With DFT-LDA, we obtain for Ca2Zn6SiGe (space group Amm2) a density of states within about 0.2 eV of the Fermi level of 0.255 states/eV per atom.
Calculations on Ge2Te (space group Cmcm) with r2SCAN meta-GGA yield a density of states within about 0.2 eV of the Fermi level of 0.109 states/eV per atom.
With DFT (PBEsol), we obtain for CrRu3 (space group Imm2, orthorhombic) a density of states within about 0.2 eV of the Fermi level of 0.980 states/eV per atom and a mean Fermi velocity of 4.124 10⁵ m/s.
Calculations on Rh7Cd (space group Fm-3m) with HSE06 hybrid DFT (remark: doubtful: the k-mesh, or the interpolation on it, may be too coarse) yield a density of states within about 0.2 eV of the Fermi level of 0.691 states/eV per atom.
Calculations on Ta8Co (space group I4/mmm) (-3% biaxial strain in the (001) plane) with DFT (PBEsol) yield a density of states within about 0.2 eV of the Fermi level of 0.801 states/eV per atom, an energy relative to the unstrained cell of 29.65 meV/atom and a mean in-plane stress, positive in tension of -9.792 GPa.
Calculations on Ta2Cr (space group I4/mmm, tetragonal) (under uniaxial strain of +1% in the [110] direction) with HSEsol+SOC yield a density of states within about 0.2 eV of the Fermi level of 0.725 states/eV per atom, a mean Fermi velocity of 4.798 10⁵ m/s, an energy relative to the unstrained cell of 0.083 meV/atom and a uniaxial stress, positive in tension of 0.380 GPa.
With r2SCAN meta-GGA, we obtain for ZrCrGe (space group I4/mmm, tetragonal) (using the ZrVGe cell parameters) (remark: doubtful) a density of states within about 0.2 eV of the Fermi level of 1.112 states/eV per atom, a spin polarisation near the Fermi level of 10.28 % and a largest spin moment on one atom of 2.188 μB.
Calculations on SrRh2O6 (space group P-31m, trigonal) with HSE06 hybrid DFT yield a density of states within about 0.2 eV of the Fermi level of 0.319 states/eV per atom, a spin polarisation near the Fermi level of -100 % and a largest spin moment on one atom of 0.886 μB.